crystal, space group, system, functional, remark, result
chalcopyrite CuBS₂, -, (001)-plane biaxial strain: -0.5%, MACE-MPA-0 (machine-learned potential), -, volume 14 Å³ per atom
NiCaO₂, No. 166, -, PBEsol, doubtful: it includes the strain energy of another functional's geometry, formation energy -1.8 eV per atom